## Sc2Al3SiGe [Cm]
SevenNet-0 (machine-learned potential) results
polycrystalline transverse sound velocity: 2.645 km/s
θ_D from the mean sound velocity: 340.2 K

## ordered Sn0.25Si0.75O2 [No. 71]
PBEsol results
polycrystalline transverse sound velocity: 5.400 km/s
θ_D from the mean sound velocity: 860.6 K

## AsP3Sb4Sc8 [No. 139]
MACE-MPA-0 (machine-learned potential) results
polycrystalline transverse sound velocity: 3.184 km/s
θ_D from the mean sound velocity: 372.0 K

## Ga5NAs4 [Imm2]
PBEsol results
polycrystalline transverse sound velocity: 2.897 km/s
θ_D from the mean sound velocity: 353.3 K

## Cd3PbSSe3 [No. 8]
PBEsol results
polycrystalline transverse sound velocity: 1.298 km/s
θ_D from the mean sound velocity: 143.9 K
hole effective mass (harmonic mean over directions): 0.693 m_0

## CuO8Pd4 [No. 160]
MACE-MPA-0 (machine-learned potential) results
polycrystalline transverse sound velocity: 1.219 km/s
θ_D from the mean sound velocity: 176.7 K

## NbNi2Si2Ta [No. 31]
SevenNet-l3i5 (machine-learned potential) results
polycrystalline transverse sound velocity: 2.944 km/s
θ_D from the mean sound velocity: 412.0 K

## ordered HfSi0.25Ge0.75 [No. 221]
PET-OMAD-S (machine-learned potential) results
polycrystalline transverse sound velocity: 2.338 km/s
θ_D from the mean sound velocity: 290.8 K

## HfZrIn2N4 [Imma]
PET-MAD-S 1.6 (machine-learned potential) results
polycrystalline transverse sound velocity: 3.633 km/s
θ_D from the mean sound velocity: 518.9 K

## Cu3Fe2Ni3Pt2 [No. 6]
EAM (force field) results
polycrystalline transverse sound velocity: 2.018 km/s
θ_D from the mean sound velocity: 295.4 K

## CaLaPtSi [No. 6]
PET-OMAD-S (machine-learned potential) results
polycrystalline transverse sound velocity: 1.809 km/s
θ_D from the mean sound velocity: 209.1 K

## CdHg2Mg5Te8 [No. 6]
PET-OMat-S (machine-learned potential) results
polycrystalline transverse sound velocity: 1.544 km/s
θ_D from the mean sound velocity: 157.4 K

## GeO16Si3Sr8 [No. 1]
SevenNet-0+D3(BJ) (machine-learned potential) results
polycrystalline transverse sound velocity: 3.099 km/s
θ_D from the mean sound velocity: 423.2 K

## GeNbTi2 [No. 11]
PET-MAD-S 1.6 (machine-learned potential) results
polycrystalline transverse sound velocity: 2.683 km/s
θ_D from the mean sound velocity: 353.7 K

## In6MnZr3 [No. 6]
PET-OMat-S (machine-learned potential) results
polycrystalline transverse sound velocity: 2.349 km/s
θ_D from the mean sound velocity: 278.9 K

## CdSTe2Zn2 [No. 44]
PBEsol results
polycrystalline transverse sound velocity: 1.977 km/s
θ_D from the mean sound velocity: 220.6 K